{"compound": "ordered PbZr₀.₅Hf₀.₅O₃", "space_group": "Pmm2", "method": "LAK", "atomic volume [Å³ per atom]": 14.8}
{"compound": "Cs₂AgYF₆", "space_group": "Fm3̄m", "system": "at the lattice parameters of Cs₂NaYF₆", "method": "rev-vdW-DF2", "m_e* [m_e]": 0.46}
{"compound": "SnSe", "system": "two-dimensional crystal", "method": "WC", "remark": "doubtful", "ionization potential [eV]": 6.22}
{"compound": "LaBi₂", "space_group": "Cmce", "system": "(010) in-plane biaxial strain of +2%, no out-of-plane cell relaxation", "method": "DFT (PBEsol)", "remark": "doubtful", "density of electronic states g(E) within roughly 0.4 eV on either side of the Fermi level [states/eV per atom]": 0.459}